Computed values

* B6P5Sb (space group Cm): PET-OMAD-S (machine-learned potential) (remark: without LO-TO splitting) highest-frequency Γ mode without LO–TO splitting 819 cm^-1
* TaCo2 (space group Fd-3m), fixed PuCo2 cell: rev-vdW-DF2 density of electronic states g(E) within roughly 0.2 eV on either side of the Fermi level 1.567 states/eV per atom, electron spin polarization in an energy window around E_F -25.54 %, largest local magnetic moment (spin contribution) 0.425 μ_B
* MnAg2Ga (space group P4/mmm), fixed MnCu2Ga cell: GGA-PBEsol average nearest-neighbor distance 2.544 Å, Ag-site bond length averaged over the 12 nearest neighbours 2.585 Å
* Au2Sn3Pb (space group P42/mcm): GGA-PBEsol formation energy from the elements -0.11 eV/atom